Computed values

formula & space group & case & theory & remark & result \\
\hline
InGaO₃ & R3̄ & -1% (0001) biaxial strain & SevenNet-l3i5+D3(BJ) (machine-learned potential) & - & ΔE vs. the undeformed cell 2.573 meV atom⁻¹; average in-plane stress (tensile positive) -3.650 GPa \\
WTe₂ & - & 2D form, biaxial strain ε_∥ = +1.6% & LAK & - & ΔE vs. the undeformed cell 6.109 meV atom⁻¹; average in-plane stress σ_2D (+ tensile, − compressive) 1.610 N/m \\
rock-salt RbCl & Fm3̄m & -1.5% (001) biaxial strain & PET-MAD-S 1.6 (machine-learned potential) & - & ΔE vs. the undeformed cell 2.325 meV atom⁻¹; average in-plane stress (tensile positive) -0.727 GPa \\
ordered PbS₀.₅Se₀.₅ & - & 2D form, uniaxially strained in-plane by +2%, normal to a shortest lattice vector, remaining dimensions unchanged & PBE & - & ΔE vs. the undeformed cell 1.721 meV atom⁻¹; uniaxial membrane stress (negative in compression) 0.545 N/m \\
ordered AlAs₀.₅Sb₀.₅ & R3m & +2.4% (101̄0) biaxial strain & PBEsol & - & ΔE vs. the undeformed cell 10.82 meV atom⁻¹; average in-plane stress (tensile positive) 2.737 GPa \\
ordered Mg₀.₅Zn₀.₅O & P3̄m1 & +2.4% uniaxial deformation along [112̄0] & PET-MAD-S 1.6 (machine-learned potential) & - & ΔE vs. the undeformed cell 4.222 meV atom⁻¹; σ_uniaxial (tensile > 0) 5.767 GPa \\
ordered WS₁.₅Se₀.₅ & - & 2D form, uniaxially strained in-plane by -1%, normal to a shortest lattice vector & CHGNet 0.3.0+D3(BJ) (machine-learned potential) & - & ΔE vs. the undeformed cell 0.620 meV atom⁻¹; uniaxial membrane stress (negative in compression) -0.657 N/m \\
ScPb₂TaO₆ & Pmm2 & -0.5% (001) biaxial strain & MACE-MPA-0 (machine-learned potential) & - & ΔE vs. the undeformed cell 0.473 meV atom⁻¹; average in-plane stress (tensile positive) -1.060 GPa \\
CoPtNi₂Si₄ & Pm & (001) biaxial strain, ε_∥ = +2.4%, ε_⊥ = 0 & GFN1-xTB (tight binding) & doubtful: it relaxed to a cell whose proportions differ from the given one's by over 8% & ΔE vs. the undeformed cell 14.02 meV atom⁻¹; average in-plane stress (tensile positive) 6.223 GPa \\
NaCl-type LaP & - & shear strain of +1.2% between the [110] and [001] directions & PBE+D3 & - & ΔE vs. the undeformed cell 0.382 meV atom⁻¹; shear stress τ 0.373 GPa \\
NaCl-type BaS & - & +2% uniaxial deformation along [001] & PBEsol & - & ΔE vs. the undeformed cell 3.482 meV atom⁻¹; σ_uniaxial (tensile > 0) 1.747 GPa \\
In2AlAsSb2 & P3m1 & +1.6% biaxial strain in the (0001) plane & MACE-MPA-0 (machine-learned potential) & - & ΔE vs. the undeformed cell 4.439 meV atom⁻¹; average in-plane stress (tensile positive) 1.386 GPa \\
Sn2Si6C7Ge & P3m1 & +1.6% biaxial strain in the (0001) plane & PET-MAD-S 1.6 (machine-learned potential) & - & ΔE vs. the undeformed cell 7.679 meV atom⁻¹; average in-plane stress (tensile positive) 5.877 GPa \\
cubic BaNbO₃ & - & shear strain of +3% between the [110] and [001] directions & MACE-MPA-0 (machine-learned potential) & - & ΔE vs. the undeformed cell 2.310 meV atom⁻¹; shear stress τ 1.737 GPa \\
γ-Si₃N₄ & Fd3̄m & -0.75% (001) biaxial strain & MACE-MPA-0 (machine-learned potential) & - & ΔE vs. the undeformed cell 1.973 meV atom⁻¹; average in-plane stress (tensile positive) -4.980 GPa \\
TiNbN₂ & P4/mmm & +2% uniaxial deformation along [100] & PBE & doubtful & ΔE vs. the undeformed cell 3.288 meV atom⁻¹ \\
MoP & P6₃/mmc & (101̄0) biaxial strain, ε_∥ = +3%, ε_⊥ = 0 & PET-MAD-S 1.6 (machine-learned potential) & - & ΔE vs. the undeformed cell 41.11 meV atom⁻¹; average in-plane stress (tensile positive) 14.51 GPa \\
WMn & Cmmm & +1.12% shear strain between [100] and [001] & MACE-MPA-0 (machine-learned potential) & - & ΔE vs. the undeformed cell 0.636 meV atom⁻¹; shear stress τ 1.302 GPa \\
ordered W₀.₂₅Mo₀.₇₅S₁.₅Se₀.₅ & P3m1 & (0001) biaxial strain, ε_∥ = +4.5%, ε_⊥ = 0 & PBE+D3(BJ) & - & ΔE vs. the undeformed cell 55.01 meV atom⁻¹; average in-plane stress (tensile positive) 10.24 GPa \\
ordered Ba₀.₅Sr₀.₅TiO₃ & R3m & (0001) biaxial strain, ε_∥ = +2%, ε_⊥ = 0 & rigid-ion Morse (force field) & doubtful & ΔE vs. the undeformed cell 12.25 meV atom⁻¹; average in-plane stress (tensile positive) 7.496 GPa \\
TiSiO₄ & I4̄ & +1% (110) biaxial strain & rigid-ion Morse (force field) & - & ΔE vs. the undeformed cell 1.094 meV atom⁻¹; average in-plane stress (tensile positive) 0.874 GPa \\
Cd2ZnTe3 & Cmc21 & +1% biaxial strain in the (010) plane & SevenNet-0 (machine-learned potential) & - & ΔE vs. the undeformed cell 1.081 meV atom⁻¹; average in-plane stress (tensile positive) 0.513 GPa \\
CuP2 & P21/c & +1.5% shear strain between [010] and [001] & PBE & - & ΔE vs. the undeformed cell 0.867 meV atom⁻¹; shear stress τ 1.118 GPa \\
InGa₂As₃ & I4̄m2 & (001) biaxial strain, ε_∥ = +2.4%, ε_⊥ = 0 & PBE+D3(BJ) & - & ΔE vs. the undeformed cell 11.85 meV atom⁻¹; average in-plane stress (tensile positive) 2.981 GPa \\